- Cl4In2NbP4Ta, 2D sheet: HSE06@PBE calculated energy band gap 0.74 eV
- tetragonal Co2CuPd [#99]: DFT (LDA) calculated energy band gap 0.00 eV